- a shorted capacitor of wurtzite ZnO (0001) between Ti-ended TiN(111) electrodes, 8 cation planes thick, rock-salt TiN strained to fit the film, single domain: r2SCAN+rVV10 (remark: not checked against measurements; an interface reacted; sensitive to the k-mesh; carriers spilled into the film in r2SCAN+rVV10, so barriers and fields reflect a pinned band edge, not the interface) electric displacement field at the center of the film 87.7 μC/cm2
- wurtzite-phase Ga₀.₆₇Sc₀.₃₃N (0001) layer between two grounded Ti-terminated TiB₂ (0001) contacts, 8 cation planes thick, ordered alloy with zigzag chains of the rarer cation, AlB₂-type TiB₂ strained to fit the film, single domain: r2SCAN+rVV10 (remark: not checked against measurements; the electrode is strained by up to 5.3%; an interface reacted; rough, as the potential in the film isn't linear) electric displacement field at the center of the film 119.2 μC/cm2